Computed values

With DFT (r2SCAN), we obtain for the (110) surface of Ti2Ni3Si4 in Cmce (7.0 Å film) a surface energy of 1.95 J/m². Calculations on the (100) surface of Ti2PdNi2 in P4/mbm (6.7 Å film) with TM (remark: doubtful: it includes the strain energy of another functional's geometry) yield a surface energy of 2.68 J/m². With HSE12, we obtain for the (100) surface of RhPt5 in Cmmm (3.9 Å film) (remark: doubtful: it includes the strain energy of another functional's geometry) a surface energy of 2.14 J/m². With DFT (r2SCAN), we obtain for the (100) surface of Ta2NbGa2 in P4/mbm (3.4 Å film) a surface energy of 2.66 J/m². With DFT (LDA), we obtain for the (001) surface plane of monoclinic ZrGa2Al3 in C2/c, monoclinic (thickness t = 11.7 Å) (remark: doubtful: it includes the strain energy of another functional's geometry) a surface energy of 1.05 J/m². Calculations on the (11-20) surface plane of rhombohedral Y3Sc2 in R-3m, rhombohedral (thickness t = 3.4 Å) with DFT (LDA) (remark: doubtful: it includes the strain energy of another functional's geometry) yield a surface energy of 1.36 J/m². Calculations on the (100) surface plane of tetragonal V7Sn in I4/mmm, tetragonal (thickness t = 8.5 Å) with DFT (PBEsol) yield a surface energy of 2.41 J/m². Calculations on the (100) surface plane of orthorhombic HgZn2S3 in Imm2, orthorhombic (thickness t = 7.8 Å) with hybrid DFT (HSE06) yield a surface energy of 0.34 J/m². With SCAN+rVV10, we obtain for the (110) surface of MgHf2Zr in P4mm (8.8 Å film) (remark: doubtful: it includes the strain energy of another functional's geometry) a surface energy of 1.78 J/m². Calculations on the (110) surface plane of tetragonal Mg2Rh3In in P4/mmm, tetragonal (thickness t = 6.6 Å) with rev-vdW-DF2 (remark: doubtful: it includes the strain energy of another functional's geometry) yield a surface energy of 1.71 J/m². With BEEF-vdW, we obtain for the (11-20) surface of Ba2ZnAl in R3m (8.9 Å film) (remark: doubtful: it includes the strain energy of another functional's geometry) a surface energy of 0.49 J/m². With PET-OMAD-S (machine-learned potential), we obtain for the (10-10) surface plane of hexagonal K2NaBi in P6_3/mmc, hexagonal (thickness t = 4.9 Å) a surface energy of 0.28 J/m². With DFT (PBEsol), we obtain for the (010) surface plane of monoclinic Cd2ZnWO6 in P2_1/c, monoclinic (thickness t = 11.0 Å) a surface energy of 0.78 J/m². Calculations on the (001) surface of Ca6Pt5Au in Immm (7.3 Å film) with MACE-MPA-0 (machine-learned potential) yield a surface energy of 0.76 J/m². With r2SCAN-L, we obtain for the (001) surface plane of monoclinic LuVO4 in P2/c, monoclinic (thickness t = 5.1 Å) (remark: doubtful: it includes the strain energy of another functional's geometry) a surface energy of 0.57 J/m². With SevenNet-l3i5 (machine-learned potential), we obtain for the (010) surface plane of orthorhombic CuGeNO in Pmc2_1, orthorhombic (thickness t = 6.7 Å) a surface energy of 1.15 J/m².